DFT results

Calculations on a Ga atom (bonded to Cl) of gaseous gallium monochloride (GaCl) (isolated molecule) with r2SCAN+rVV10 yield a bond length Ga-Cl of 2.20 Å.